Simulation summary

Al2O3/GaAs(001) stack (As-terminated substrate), model's only As atom bonded to two Al and two Ga in the GaAs in a stack by PBEsol on HSE06 geometries (remark: atoms' shifts narrowly missed their lab check; one small model of the interface) → initial-state As 3d binding-energy shift (relative to the mean line inside the GaAs) 0.01 eV
HfO2 on (110)-oriented GaAs, model's only As atom bonded to three Ga in the GaAs in a stack by PBEsol on HSE06 geometries (remark: atoms' shifts narrowly missed their lab check; one small model of the interface) → initial-state As 3d binding-energy shift (relative to the mean line inside the GaAs) -0.21 eV